Simulation summary

Compound & Space group & Theory & Bulk modulus [GPa] \\
\hline
Zr₄Al₂S & Amm2 & r²SCAN+rVV10 & 115 \\
TaMn3Pd12 & I4/mmm & r2SCAN & 170 \\